r²SCAN with half a core hole run on reduced-density amorphous InGaZnO4 (ρ = 4.75 g cm⁻³), O atom (of a hydroxyl; neighbours Zn at 1.91 Å (which has 3 O), Ga at 1.95 Å (4 O); H at 0.972 Å; 0.97 Å from the defect) at interstitial H (charge +1; as a hydroxyl; nearest metals Zn at 2.4 Å, Ga at 2.5 Å, Zn at 2.7 Å, Zn at 3.3 Å and Zn at 3.3 Å), spectrum broadened by 1 eV, photon energies calibrated using the experimental ZnO peak (remark: such values missed their lab check; a learned potential made the glass; includes a lasting rearrangement of the glass) finished: onset energy of the oxygen K-edge NEXAFS spectrum at the 0.25 Mb level = 533.98 eV, E_centroid (O K-edge XAS, 528–548 eV) = 540.17 eV, O K-edge NEXAFS peak position (1st of 2) = 537.7 eV, O K-edge absorption peak energy (2nd of 2 peaks) = 544.5 eV